Simulation summary

r2SCAN meta-GGA predicts that an O atom (bonded to 1 In, 1 Ga and 2 Zn; 3.13 Å from the defect) at an O vacancy holding one H (charge +1; as H on metal; the missing O was bonded to 2 In and 2 Zn; nearest metals Zn at 1.7 Å, In at 2.2 Å, In at 2.5 Å, Zn at 2.7 Å and Ga at 3.2 Å) in amorphous phase of In-Ga-Zn-O with 1:1:2 cation stoichiometry (remark: not checked against measurements; a learned potential made the glass; without the cell's charged background, about 0.2 eV higher per unit of positive charge; with the core hole its sign may differ) has a ΔE_B(O 1s, initial state) with respect to the pristine-film O average of 0.31 eV and a ΔE_B(O 1s, initial state) with respect to the same site in the defect-free cell of 0.13 eV. ωB97M-V/C-PCM//B3LYP-D4 predicts that the oxidation of SiH2(OH)-GeH3 (cluster model of SiGe) at the Si-Ge bond by CH₃CO₃H in the presence of HF in water (3 extra explicit H2O, preassociated etchant at 1 mol/L, multistep oxidation) (remark: this method missed its lab check; ωB97M-V's barriers for Ge and SiGe are far above those from measured etch rates) has a maximum Gibbs energy rise from the reactants or any minimum to a later transition state at 25 °C of 92.5 kJ mol⁻¹ and a log10 of the pseudo-first-order Eyring rate constant per bond in s⁻¹ at 25 °C and 1 mol/L preassociated etchant of -3.4. CCSD(T)//ωB97X-D3(BJ) gives dissociative electron attachment to gas-phase SnCl3(NCO) producing SnCl3⁻ and NCO (remark: not checked against measurements) an E_th (thermochemical, 0 K) of -0.53 eV. r2SCAN meta-GGA predicts that a Ga atom (bonded to 4 O; 3.47 Å from the defect) at an O vacancy (charge 0; the missing O was bonded to 2 Ga and 1 Zn; nearest metals Zn at 1.5 Å, Ga at 1.9 Å, Ga at 2.4 Å, Ga at 2.9 Å and Zn at 3.2 Å) in Ga-Zn-O in the amorphous phase (Ga:Zn at. ratio 1:2) (remark: such values missed their lab check; a learned potential made the glass; includes a lasting rearrangement of the glass) has a ⁷¹Ga C_Q of -29.3 MHz and an EFG asymmetry parameter η of 0.85. rev-vdW-DF2//r2SCAN+rVV10 predicts that the reaction La* + 3 CH3COOH(g) → La vacancy holding 3 H + La(CH3COO)3(g) at a top La atom (originally bonded to 6 O) on bare (0001) surface of hexagonal La2O3 (cell area 1.20 nm²) (remark: r2SCAN+rVV10 missed its lab check on which materials etch) has an overall reaction energy per atom removed of -1.34 eV. HSE06 on r2SCAN geometries predicts that a Zn atom (bonded to 4 O; 2.53 Å from the defect) at interstitial H (charge +1; as a hydroxyl; nearest metals Zn at 2.2 Å, Zn at 2.5 Å, Ga at 2.7 Å, Zn at 2.7 Å and Ga at 2.8 Å) in Ga-Zn-O in the amorphous phase (Ga:Zn at. ratio 1:1) (remark: such values missed their lab check; a learned potential made the glass; includes a lasting rearrangement of the glass) has a ⁶⁷Zn quadrupole coupling constant (C_Q) of 24.3 MHz. HSE06 hybrid DFT predicts that a La dopant on a Ge site in tetragonal GeO2 (remark: less sure for a partly filled d or f shell; the host's gap may be too narrow; not checked against measurements) has an E(0/−) - E_VBM of 0.76 eV and an E_CBM - E(0/−) of 3.01 eV. r2SCAN-D4//ωB97X-D3(BJ) predicts that the gas-phase reaction of the precursor Rh(hfac)(CO)2 with the co-reactant CH4, giving RhH(hfac)(CH3)(CO)2 by oxidative addition (hfac: hexafluoroacetylacetonate) (remark: the same calculation in ωB97M-V missed its lab check on transition metals' reaction enthalpies) has a heat of reaction ΔH at 298 K of 89.4 kJ mol⁻¹. HSE06 hybrid DFT predicts that a complex of a Ca dopant on a Hf site and interstitial H in monoclinic HfO2 (charge 0, spin 1/2, about C1 symmetry, nucleus: Ca with 1 H at 2.18 Å and 7 O at 2.21 to 2.48 Å, part of the defect, 2.48 Å from the atom with the most spin) (remark: this charge is never the stable one; the sign means little, as η is near 1) has an eQV_zz/h for ⁴³Ca of -1.57 MHz and an EFG asymmetry parameter η of 0.92. HISS gives Be on Si's site next to Ti on Si's site in 4H-SiC (space group P63mc) (on the hexagonal site of Si and the quasi-cubic site of Si, net spin 1 μB at charge -1 and 0 μB at charge -2) (remark: such values missed their lab check) a photoluminescence linewidth at 0 K for recombination of a conduction-band electron with the defect in charge state -1 of 0.56 eV. HSE06 hybrid DFT gives a Zn dopant on a C site in Si2CN4 (space group No. 41) an E_ZPL (hole capture, initial charge -2) of 2.96 eV, a Franck–Condon shift for hole capture at charge -2 of 0.87 eV, a mean phonon energy ħω for hole capture at q = -2 of 89 meV, a lower limit on the Huang–Rhys factor for hole capture by a center of charge -2 of 9.8, a classical energy barrier for hole capture by multiphonon emission at charge -2 of 1.25 eV and a luminescence band maximum for radiative capture of a hole by the defect with charge -2 of 2.09 eV. RPBE on rescaled r2SCAN geometries gives a free-standing 1.5 nm thick (100) film of Nb3Al (space group No. 223) (11-layer slab, Al/Nb-terminated on both sides) (remark: functionals differ widely on its moments) a density of states at the Fermi level of 1.36 states/(eV atom). r2SCAN meta-GGA predicts that arsenic-substituted Al0.67Sc0.33N in the wurtzite structure at an anion-site concentration of 8.33% (zero stress, one Al32Sc16N44As4 special quasirandom structure (SQS)) (remark: not checked against measurements) has a lattice constant a of 3.326 Å and a c of 5.136 Å. PBEsol ΔSCF on r2SCAN+rVV10 geometries predicts that a surface Zr atom (bonded to 6 O, and to Cl of the adsorbate; 1.1 Å below the adsorbate-free surface's top heavy atom) beside the adsorbed product of the step O-H* + AlMe2Cl → O-AlMeCl* + CH4 on hydroxyl-covered monoclinic ZrO2(001) with a bridging OH density of 7.5 × 10¹⁴ cm⁻² (adsorbed at an areal density of 0.93/nm²) (remark: its lab check passed, but had no case like this; the product may have lower forms; less sure for a transition metal in a compound) has a Zr 3d5/2 chemical shift referenced to the substrate's own Zr 3d5/2 line of 0.01 eV. PBEsol on r2SCAN geometries predicts that vacancy-assisted Ta migration in Nb2N (space group No. 162) (on the Nb sublattice, in a pair with one Nb vacancy) (remark: the same calculation in r2SCAN missed its lab check) has a Q at fixed vacancy concentration of 3.47 eV. r2SCAN meta-GGA gives As on Si's site next to As on Si's site in diamond cubic Si (space group Fd-3m) (net spin 0 μB at charge +2 and 1 μB at charge +1) (remark: the pair isn't bound at some charges) a generalized coordinate change ΔQ, charge states +2/+1 of 1.74 amu^½ Å and a max. atomic displacement, +2/+1 of 0.10 Å. DFT (PBEsol) gives polar orthorhombic (Pca21) ZrO2 with La on 6.25% of the cation sites and Nb on 6.25% of the cation sites ((001) film at 0% biaxial strain, one quasi-random Zr28La2Nb2O64 cell, uniform polarization reversal with oxygen crossing the cation planes, through Pbcm) (remark: not checked against measurements) a ΔE_sw (switching barrier) of 124.8 meV per formula unit, an E_reversed − E_initial (dopants fixed in place) of 0.8 meV per formula unit and a spontaneous polarization P_s (half the switched charge along c) of 67.8 μC/cm². G0W0@ωB97X-D3(BJ)//ωB97X-D3(BJ) predicts that gaseous [GaF3]2 (name: gallium trifluoride dimer) has an ionization energy of occupied level 1, counted from the highest, degenerate levels grouped of 15.4 eV. r2SCAN+rVV10 predicts that CH4(ads) on clean Cu(110) (adsorbed as the whole molecule, 0.93 per square nanometre) has an adsorption-induced deformation energy of the surface of 0.01 eV, a distortion energy of the adsorbate, E_dist,ads of 0.01 eV, an interaction energy (E_int) of the distorted fragments, adsorbate and surface of -0.21 eV, a non-local dispersion part of the adsorption energy of -0.12 eV, an adsorption ΔZPE of 0.00 eV and a maximum adsorbate vibrational wavenumber (harmonic approximation) of 3146 1/cm. RPBE//r2SCAN+rVV10 gives the etch reaction NiF2(s) + HNMe2(g) → NiF(NMe2)(g) + HF(g) of periodic bulk crystal of NiF2 (space group P42/mnm) (remark: only r2SCAN+rVV10 has a lab check's verdict) an overall reaction energy per atom removed of 1.64 eV. rev-vdW-DF2 predicts that the elementary step Mo(CH2CHCH2)4* + O* ⟶ Mo(CH2CHCH2)3* + CH2CH(CH2)O* on O-precovered Mo(110) at 9.1 O per nm² (A = 1.75 nm²) (remark: this method missed its lab check on clean surfaces' barriers; the barrier may be far too high, as the path may not begin at the reactant's lowest pose; the path's real top is probably higher; only an estimate, as no saddle converged) has a reaction barrier referenced to the separately adsorbed reactants of 2.70 eV. DLPNO-CCSD(T)/CBS//B3LYP-D4 plus ωB97M-V/SMD solvation gives hydrolysis of the Si–O bond in the SiO2 cluster model Si(OSiH3)(OH)2-OH by H2O in aqueous solution (in pure water, 3 extra waters treated explicitly, associative pathway other than the most favorable one found) (remark: this method missed its lab check) a maximum Gibbs energy rise from the reactants or any minimum to a later transition state at 25 °C of 96.2 kJ mol⁻¹. RPBE//rev-vdW-DF2 gives the elementary step CH3C(CH3)NH* → CH3C(CH2)NH* + H* at the Hf/N-terminated (100) surface of HfN (remark: not checked against measurements) a reaction energy relative to isolated adsorbed species, without coadsorbate interactions of -0.50 eV. r2SCAN meta-GGA gives a Zn atom (with a share of the trapped electrons; neighbours O at 1.93 and 1.96 Å; H at 2.05 Å; nearest metal Zn at 2.35 Å; 1.82 Å from the defect) at an O vacancy with one H 2.6 Å away (charge -1; as H on metal; the missing O was bonded to 1 Ga and 2 Zn; the metals nearest to the vacant site are Zn at 1.4 Å, Zn at 1.5 Å, Zn at 1.8 Å, Ga at 2.5 Å and Zn at 2.9 Å) in Ga-Zn-O in the amorphous phase (Ga:Zn at. ratio 1:5) (remark: not checked against measurements; a learned potential made the glass; it may ionize in a larger cell; metals trap two of the electrons, and in HSE06 such forms are almost never as stable as charge +1; without the cell's charged background, about 0.2 eV higher per unit of positive charge; with the core hole its sign may differ) a ΔE_B(Zn 1s, initial state) with respect to the pristine-film Zn average of 1.13 eV and a ΔE_B(Zn 1s, initial state) with respect to the same site in the defect-free cell of 1.01 eV. DFT (PBEsol) gives the band of the rock of CH3 bonded to Si (mixed with the antisymmetric Si-C stretch of CH3 bonded to Si; motion of the slab's own bonds; the 3rd highest in wavenumber of 3 such; 2 modes per cell) at the reacting site before the step O-SiMe3* + SiH(NMe2)3 → O-SiH(NMe2)2* + SiMe3(NMe2) (earlier: SiMe3(NMe2) binds at O-H and loses NMe2 as HNMe2) on α-cristobalite SiO2(101) with 4.9 single silanols per nm² (1.6 nm² cell) (remark: not checked against measurements; less sure, as it couples to atoms that were held) an absolute IR intensity A per cell (E-field perpendicular to the surface) of 0.1 km/mol. DFT (PBEsol) predicts that interstitial He diffusion in cubic Y2O3 (space group No. 206) (path: the lowest for long-range travel, charge 0) (remark: not checked against measurements) has a ΔP_min, lowest principal value of the transition-state elastic dipole tensor less the orientational average of the ground-state one (P > 0 for expansion) of -0.1 eV, a middle principal value of the elastic dipole difference between the transition state and the orientational average of the ground state, positive for expansion of 1.9 eV and a maximum eigenvalue of the elastic dipole difference P_saddle − ⟨P_gs⟩, with ⟨ ⟩ the average over orientations (positive = expansive) of 4.0 eV. r2SCAN on HSE06 geometries predicts that a Pt dopant on an In site in ZB InP (charge +1, spin 1, about Cs symmetry, nucleus: In with 4 P at 2.55 to 2.60 Å, 4.15 Å from the atom with the most spin, mean of 2 alike) (remark: the ground state is unsure; the isotropic part lacks core polarization; in a test radical the isotropic part was over 25% off the all-electron value) has an isotropic part of the ¹¹⁵In hyperfine interaction of 26.8 MHz and an anisotropic ¹¹⁵In hyperfine interaction constant b (A∥ = a + 2b) of 4.57 MHz. HSE06 ΔSCF on r2SCAN+rVV10 geometries gives a surface O atom (bonded to H and Zn, and to Ga of the adsorbate; donating an H bond to O; level with the adsorbate-free surface's top heavy atom) beside the adsorbed product of the step O-H* + GaMe3 → O-GaMe2* + CH4 on hydroxylated wurtzite ZnO(10-10), with 3.0 terminal OH, 3.0 bridging OH and 3.0 H2O per nm² (coverage 0.75 per nm²) (remark: its lab check passed, but had no case like this; the product may have lower forms) an O 1s BE (vs. E_vac of the adsorbate-free surface, one-point calibration to experiment) of 535.96 eV and an O 1s chemical shift referenced to the substrate's own O 1s line of 1.01 eV. DFT (PBEsol) gives a Ti dopant on a B site in c-BAs (-1 charge state with 2 unpaired electrons, Ti displaced to an interstitial-like position next to a vacancy) (remark: from a small supercell, whose images affect the defect strongly) a d(Ti–B) for the 3 closest B neighboring Ti or its starting site of 2.17 Å, a d(Ti–As) for the 3 closest As neighboring Ti or its starting site of 2.41 Å, a d(Ti–As) for the 4th–6th nearest As atoms among those neighbouring Ti or its original site of 2.57 Å and a Ti–As distance (7th nearest As among the neighbors of Ti and of its original site) of 3.96 Å. RPBE ΔSCF on r2SCAN+rVV10 geometries gives a Sn atom (bonded to 4 Cl, and to Ir of the surface) of intact adsorbed SnCl4 on O-covered Ir(111) (0.25 ML, fcc sites, 2×2) (adsorbed at an areal density of 0.98/nm²) (remark: its lab check passed, but had no case like this; its calibration, in a metal, may not carry over; at best metastable, as a reacted form is lower) a Sn 3d5/2 core-level binding energy (CLBE, Fermi-level reference, aligned to one measured peak) of 485.70 eV. rev-vdW-DF2 gives the elementary step HCO* → CO* + H* at the Al/Ru-terminated (110) surface of RuAl a TS C···H distance (bond cleavage) of 1.30 Å, a modulus of the imaginary harmonic frequency of the transition structure on a rigid slab of 233 1/cm, a q_ads(TS), net Bader charge of -0.82 e and a zero-point energy correction to the forward activation energy of -0.12 eV. HSE06 ΔSCF on r2SCAN+rVV10 geometries gives a C atom (bonded to 3 H and Al, and to Ga of the surface) of intact adsorbed AlMe3 on clean GaAs(110) (adsorbed at an areal density of 0.74/nm²) (remark: not checked against measurements) a C 1s core-level shift with respect to C bound to 3 H and Al in gaseous TMA of -0.55 eV.